First-principles data

r2SCAN+rVV10 run on amorphous SiOC (9 at.% C, no H, modeled as Si42C10O64), one CH4 molecule, bottleneck in one glass cell, saddle-point geometry, ring composition 8 Si + 2 C + 6 O, center-to-nearest-atom distance 1.42 Å in the unperturbed host, shortest contact r(H···O) = 2.03 Å (remark: the glass is a bond-switching model) finished: harmonic wavenumber of the guest with the glass held still (13th highest mode) = 370 cm-1, harmonic wavenumber of the guest with the glass held still (14th highest mode) = 300 cm-1
r2SCAN+rVV10 run on individual Cr atom on a free-standing 1H-WS2 membrane with a single-atom W vacancy, relaxed adsorption geometry finished: Bader charge of Cr = 1.19 e, Hirshfeld moment of Cr = 0.47 μB, net spin moment = 0 μB, shortest Cr-S distance = 2.33 Å, shortest Cr-W distance = 3.16 Å
r2SCAN meta-GGA run on single interstitial Ir atom in a-HfSiO4, Fermi level at the middle of the band gap (remark: not checked against measurements; a learned potential made the glass) finished: most stable charge state = 1 e
GGA-PBEsol run on WSi2 (I4/mmm), randomly placed W atoms on Si sites, 5.8 per 100 lattice sites, or 9% of the Si sites finished: density of states at the Fermi level = 0.25 states/(eV atom)
r2SCAN+rVV10 run on vacuum-separated Hf0.5Zr0.5O2 (011) slab containing 12 cation planes and constructed from the non-centrosymmetric orthorhombic structure (space group Pca2_1), c-axis polarization, plane-by-plane Hf/Zr alternation, 1×2 surface supercell, 1 extra O²⁻ on the positive surface and as many missing from the negative surface per 75 Å² (remark: the same calculation in HSE06 missed its lab check; the k-mesh can miss a band edge) finished: ionisation energy (from the bulk band edge, polarization's positive face) = 6.37 eV, ionisation energy (from the bulk band edge, polarization's negative face) = 6.37 eV
r2SCAN meta-GGA run on underdense amorphous InGaZnO4 of density 5.24 g/cm³, O atom (bonded to 1 In and 2 Ga; 2.59 Å from the defect) at interstitial H (charge -1; as H on metal; nearest metals In at 1.7 Å, Ga at 2.7 Å, Zn at 3.0 Å, Zn at 3.3 Å and Ga at 3.5 Å) (remark: not checked against measurements; a learned potential made the glass; usually not the lowest form at this charge; without the cell's charged background, about 0.2 eV higher per unit of positive charge; with the core hole its sign may differ) finished: initial-state O 1s binding-energy shift (relative to its element's mean in the defect-free film) = -0.09 eV, initial-state O 1s binding-energy shift (relative to the same atom without the defect) = -0.03 eV
rev-vdW-DF2 run on 5-layer stack of BN in Ab Bc Ab Ca Ab stacking, bottom-up stacking notation, uppercase anions (remark: not checked against measurements) finished: valence band maximum relative to the vacuum above = -5.952 eV, conduction band minimum relative to the vacuum above = -1.770 eV
HSE06 on r2SCAN geometries run on In-Zn-O in the amorphous phase (In:Zn at. ratio 5:1), O atom (bonded to 4 In; 3.37 Å from the defect) at interstitial H (charge +1; as a hydroxyl; nearest metals In at 2.5 Å, In at 2.6 Å, In at 2.7 Å, In at 2.9 Å and In at 3.0 Å) (remark: such values missed their lab check; a learned potential made the glass) finished: quadrupole coupling C_Q of ¹⁷O = -1.96 MHz
scalar-relativistic LDA run on isolated neutral O–Tc atom pair, lowest state identified, atoms colliding head-on, vs. initial relative kinetic energy (remark: not checked against measurements) finished: distance of closest approach (at 1 eV) = 1.235 Å, distance of closest approach (at 3 eV) = 1.205 Å, distance of closest approach (at 10 eV) = 1.126 Å, distance of closest approach (at 30 eV) = 0.998 Å, distance of closest approach (at 100 eV) = 0.815 Å, distance of closest approach (at 300 eV) = 0.639 Å
r2SCAN+rVV10 run on unsupported 7-cation-layer ZrO2 (-101) slab cleaved from the monoclinic P21/c phase, zero adsorbate coverage (remark: not checked against measurements) finished: surface stress along the cell's 5.23 Å edge (positive if tensile) = -3.65 N/m, surface stress perpendicular to the cell's 5.23 Å edge (positive if tensile) = 1.23 N/m, magnitude of the shear surface stress along the cell's 5.23 Å edge = 0.12 N/m
HSE06 hybrid DFT run on monoclinic (P21/c) ZrO2 with Y on 12.5% of the cation sites and compensating vacancies on 3.12% of the O sites, stress-free, one quasi-random Zr28Y4O62 cell (remark: not checked against measurements) finished: shortest edge of the pseudocubic cell = 5.192 Å, middle edge of the pseudocubic cell = 5.219 Å, longest edge of the pseudocubic cell = 5.343 Å
harmonic transition-state theory on r2SCAN+rVV10//rev-vdW-DF2 run on CH2CHC(O)CHCC(ads) → CHCHC(O)CHCC(ads) + H(ads) on the Rh(211) surface (remark: the same calculation in rev-vdW-DF2 missed its lab check on barriers; the slab's lower magnetic state isn't used) finished: log10 of the forward rate constant in s⁻¹ (200 °C) = 8.7, log10 of the forward rate constant in s⁻¹ (300 °C) = 9.5, log10 of the forward rate constant in s⁻¹ (400 °C) = 10.0, log10 of the backward rate constant in s⁻¹ (300 °C, per site at unit coverages) = 8.9
r2SCAN with semicore states run on amorphous In-Ga-Zn oxide (In:Ga:Zn = 1:2:1), Ga atom (bonded to 4 O at 1.82 to 1.87 Å) (the lower in coupling of 2 such), defect-free, quenched sample 3 (remark: such values missed their lab check; a learned potential made the glass) finished: quadrupole coupling C_Q of ⁷¹Ga = -11.3 MHz
transition-state theory on r2SCAN+rVV10 run on amorphous SiO2 with 4.1×10¹⁴ OH/cm², MoO2Cl2 adsorbed on a full inhibitor layer of (diethylamino)trimethylsilane (bound by SiMe3(NEt2) + H* → SiC3H9* + C4H11N; 2.8 per nm²), less one molecule per cell,, lateral cell area 1.45 nm², under 10 Pa of gas (remark: not checked against measurements; one patch of a glass that a learned potential made; the slab has a lower form; with estimated vibrations) finished: log10 of the equilibrium fractional coverage by the intact molecule, ignoring reactions (400 °C) = -9.1
HSE06+rVV10 on r2SCAN+rVV10 geometries run on one Pd adatom on free-standing 1L 1H-MoS2 with one substitutional Re (Re_Mo) (remark: not checked against measurements) finished: barrier to pass through the sheet from where it lands = 4.51 eV
LAK on r2SCAN geometries run on Si3Ge (P-4m2) with Sn on 6.25% of the Ge sites (7.5×10²⁰ cm⁻³), ordered alloy, periodic array of neutral dopants, at the undoped r2SCAN lattice, no spin-orbit coupling (remark: not checked against measurements) finished: shift of the valence band edge on doping (aligned at the host's cores) = 0.028 eV, spectral weight kept by the valence band edge = 99 %, share of the valence band edge on Sn = 3.7 %, shift of the conduction band edge on doping (aligned at the host's cores) = -0.004 eV, spectral weight kept by the conduction band edge = 99 %, share of the conduction band edge on Sn = 3.1 %
RPBE on r2SCAN geometries run on MoSi2 (moly disilicide) (I4/mmm), nickel substituting for silicon (remark: not checked against measurements; may not be converged with the cell's size) finished: solution energy (against bulk Ni and bulk Si) = 1.42 eV
optB88-vdW//rev-vdW-DF2 run on flake-C13 adsorbed on Ru(0001), flake-C13: three fused rings of six bare carbon atoms, around one that they share (remark: the same calculation in rev-vdW-DF2 missed its lab check) finished: formation energy (against CH4(g) and H2(g)) = 20.16 eV
PBEsol on r2SCAN+rVV10 geometries run on short-circuited Rh(111)/HfO2(001)/Rh(111) capacitor with a polar Pca2_1 film, single-domain film of 8 cation layers, sharp interfaces, fcc Rh electrodes strained to the film lattice, P relative to cubic fluorite (remark: the same calculation in HSE06 missed its lab check; the electrode is strained by up to 5.8%) finished: electron barrier (interface that the polarization points away from) = 2.24 eV, electron barrier (interface that the polarization points toward) = 2.62 eV, hole barrier (interface that the polarization points away from) = 2.18 eV, hole barrier (interface that the polarization points toward) = 1.81 eV
rev-vdW-DF2//r2SCAN+rVV10 run on I adsorbed on clean Al(110), coverage 8.9 nm⁻², reaction 1/2 I2(g) → I(surface), 0.90 nm² supercell (remark: r2SCAN+rVV10 missed its lab check; a rebuilt layer, which a real surface needn't reach) finished: mean reaction energy (from zero up to this coverage) = -1.41 eV, mean reaction energy (from 6.7 per nm² up to this coverage) = -1.20 eV
TASK on r2SCAN geometries run on N-doped Ge (Fd-3m, 3.4×10²⁰ cm⁻³, 0.781 at.% substitutional N), regularly spaced neutral dopants, constrained to the pristine r2SCAN cell, no SO coupling, CBM assigned to the L point (remark: not checked against measurements; the band edge that is followed isn't the host's outermost in this method) finished: calculated change in the band gap on doping (between the host-like band edges) = 0.019 eV
rev-vdW-DF2//r2SCAN+rVV10 run on a-Si3N4 with an areal density of 4.3 per nm² for NH2 and 4.3 per nm² for NH, reaction NH2* + benzotriazole → C6H4N3* + NH3, surface cell area 1.16 nm² (remark: not checked against measurements; its edge-sharing tetrahedra may be unusually reactive; one patch of a glass that a learned potential made; the slab has a lower form) finished: reaction energy (from the separated reactants to the adsorbed products) = -0.71 eV, reaction energy (from the separated reactants to the separated products) = -0.22 eV, desorption energy of the gaseous product = 0.49 eV
rev-vdW-DF2 run on H-terminated Si0.5Ge0.5(100)-(2×1) (one H per dimer atom), band of the Ge-H stretch of GeH bonded to three Si (one mode per cell) at the reacting site after the step Si-H* + MoO2Cl2 → Si-MoO2Cl* + HCl, 1.2 nm² surface cell (remark: one random arrangement of the alloy; the product may have lower forms) finished: mean length of the stretching bonds = 1.549 Å
LAK on r2SCAN geometries run on a-In–Ga–Zn–O with cation ratio In:Ga:Zn = 1:3:2, O atom (bonded to 1 In and 3 Zn; 3.47 Å from the defect) at interstitial H (charge -1; as a hydroxyl; nearest metals Ga at 2.4 Å, Zn at 2.5 Å, In at 3.1 Å, Ga at 3.4 Å and Zn at 3.7 Å) (remark: such values missed their lab check; a learned potential made the glass; it may ionize in a larger cell; metals trap two of the electrons, and in HSE06 such forms are almost never as stable as charge +1) finished: quadrupole coupling C_Q of ¹⁷O = -2.55 MHz